According to r2SCAN+U, Mo2V2O11 (space group Pmn2_1, orthorhombic) has an optical dielectric constant of 5.32, a minimum optical vibrational frequency of 42 cm-1, a max. Gamma-point phonon frequency (incl. LO/TO splitting) of 1071 cm-1, a largest principal refractive index of 2.57 and a maximum principal value of the molybdenum Born effective charge tensor of 10.43 e.
At the r2SCAN meta-GGA level, WMg6O8 (space group Cmmm, orthorhombic) shows a D_calc of 5.00 g/cm^3, an energy above the convex hull of competing phases of 78 meV/atom and a crystal binding energy relative to isolated atoms of 5.47 eV atom⁻¹.
According to r2SCAN+D4, TiHf2Te2 (space group I4/mmm, tetragonal) has an incompressibility of 47 GPa.
According to r2SCAN meta-GGA, a (001)-oriented surface of Cu3As (space group Pmmn, orthorhombic) has a WF of 4.69 eV.
At the HSE06 hybrid DFT level, Li3Nd2BiTe2O12 (space group I41/acd) (remark: 4f levels left out) shows a calculated band gap E_g of 4.54 eV.
According to phonons alone in r2SCAN, at 300 K, YCaC (space group R3m, rhombohedral) (spin-orbit: if heavy) has a phonon contribution to the electrical resistivity at room temperature at the r2SCAN level, with any spin-orbit coupling (SOC) correction included of 25.91 μΩ-cm and a conduction-electron mean free path at room temperature calculated with r2SCAN plus any correction for spin-orbit interaction of 12.9 nm.
According to r2SCAN+rVV10, ThBa2Te4 (space group Pbam, orthorhombic) has a net magnetic moment μ of 0.00 μ_B/atom.
According to G₀W₀@r2SCAN, Cd2Ge2AsP3 (space group C2, monoclinic) (start: r²SCAN, carriers: holes) has a G₀W₀ quasiparticle hole mass in the direction of smallest mass of 0.18 m0, a maximum directional hole effective mass (G₀W₀) of 0.50 m0, an assured m*_DOS,h (G₀W₀) of 0.31 m0, a hole complexity factor (G0W0) of 1.0 and an assured hole complexity factor (G0W0) of 1.0.